Computed values

Q: What does PBE give for BaSb2(010) [C2/m, No. 12] (7.7 Å film)?
A: The D(E) averaged from about 0.2 eV below to about 0.2 eV above EF is 0.574 states/eV per atom.